DFT results

InGaZnO$_4$ in the amorphous phase, O atom (bonded to 3 In; 3.16 Å from the defect) at an O vacancy (charge +2; the missing O was bonded to 3 In and 1 Ga; nearest metals Ga at 2.2 Å, In at 2.2 Å, In at 2.3 Å, In at 2.6 Å and Ga at 3.4 Å) by LAK on r²SCAN geometries (remark: such values missed their lab check; a learned potential made the glass) => C_Q (e²qQ/h) of ¹⁷O 3.79 MHz